With hybrid DFT (HSE06), we obtain for Ga3O3(AsO4) (R3m, rhombohedral) a computed Eg^dir of 4.74 eV, a mass density of 5.16 g cm⁻³ and an E_compound − E_competing phases of 25 meV per atom.